Task: estimate the r2SCAN+U result for KMnF4·H2O (space group C2/c).
Answer: stiffness matrix element C46 -3.9 GPa